formula & symmetry & functional & remark & result \\
\hline
Ti2Ge & P63/mmc & r2SCAN meta-GGA & - & free-carrier plasma frequency 0.64 eV; RMS Fermi velocity 2.10 ×10⁵ m/s; electrical resistivity times electron MFP 271 ×10⁻¹⁶ Ω m²; minimum plasma frequency 0.58 eV; Drude plasma energy (maximum over directions) 0.75 eV; ρλ product along the best axis 211 ×10⁻¹⁶ Ω m² \\
H5KMgNa2 & Immm, #71 & r2SCAN shifted to the HSE06 gap & - & long-wavelength limit of the optical refractive index n∞ 1.69; ε_inf 2.85; refractive index at 589 nm 1.73; long-wavelength birefringence 0.009; Δn at 589 nm 0.011; Abbe number 22 \\
MnTiF6·6H2O & R-3 & r2SCAN+U+rVV10 & - & stiffness coefficient c11 18.6 GPa; stiffness coefficient c12 7.6 GPa; stiffness coefficient c13 -3.5 GPa; stiffness coefficient c33 31.0 GPa; stiffness coefficient c44 7.8 GPa; stiffness coefficient c14 -2.5 GPa \\
Gd2O5Se2Zr2 & I4/mmm, #139 & r2SCAN shifted to the HSE06 gap & - & calculated blueshift of the absorption onset from the bandgap 0.31 eV; photon energy at which the direct absorption coefficient reaches 10 μm⁻¹ 4.03 eV; direct contribution to the absorption coefficient at 589 nm 0.00 per μm; theoretical maximum power conversion efficiency of a 0.5 μm thick solar cell from direct absorption 4.8 % \\
Mg8AuAl2 & Immm & r2SCAN meta-GGA & - & electric field gradient (EFG) Vzz at aluminum nuclei -0.51 ×10²¹ V/m²; asymmetry parameter of the electric field gradient at Al 0.87; abs(CQ) for Al 1.80 MHz; highest Al NQR frequency 0.487 MHz \\
RhBi2 & P-1 & r2SCAN+rVV10 & - & number of 4d electrons per rhodium atom in filled states 8.5; band center ε_4d − EF of occupied Rh states -2.54 eV; number of 6s electrons per bismuth atom in filled states 1.8; band center ε_6s − EF of occupied Bi states -10.99 eV; number of 6p electrons per bismuth atom in filled states 3.0; band center ε_6p − EF of occupied Bi states -3.13 eV \\
Mn3Fe2Ti(PO4)6 & P1 & r2SCAN+U & - & number of 3p electrons per phosphorus atom in filled states 1.0; barycentre of the filled part of the P 3p band referenced to the valence band edge Ev -6.26 eV; number of 2p electrons per oxygen atom in filled states 5.0; barycentre of the filled part of the O 2p band referenced to the valence band edge Ev -4.07 eV \\
Ge2La5Sb2 & Cmce, #64 & r2SCAN+rVV10 & metallic, and in good metals electrons carry most of the heat & ratio of bulk modulus to shear modulus 2.03; longitudinal wave speed cL 3.33 km/s; S-wave velocity VS 1.82 km/s; mean sound speed 2.02 km/s; Debye temperature TD 192 K; minimum lattice thermal conductivity 0.39 W m⁻¹ K⁻¹ \\